DFT results

Formula & Symmetry & Case & Method & Remark & Result \\
\hline
ordered Cd0.6Zn0.4Se0.6Te0.4 & No. 1 & substitutional In on the Zn site (In_Zn) (next to 3 Se and 1 Te), substituted fraction x = 1/6 & r2SCAN+D3(BJ)-ATM & doubtful: the moment doesn't fit the electron count, so bands are partly filled on this k-mesh & total spin magnetic moment of the cell 0.833 Bohr magnetons; highest spin moment of any atom 0.190 Bohr magnetons \\
Cd5STe4 & Cm & In substituting for Cd (site 1 of 5), 1 in 15 & GGA-PBEsol & doubtful & substitution energy E_sub 0.73 eV \\